LAK on r2SCAN geometries predicts that an O atom (bonded to 4 Zn at 1.87 to 2.02 Å) in low-density a-InGaZnO4 model with ρ = 5.53 g·cm⁻³ (defect-free, melt-quenched sample 5) (remark: such values missed their lab check; a learned potential made the glass) has a ¹⁷O quadrupole coupling constant (C_Q) of 2.06 MHz.